DFT results

DFT-r2SCAN predicts that Ti3BC (space group No. 63) has an incompressibility of 194 GPa.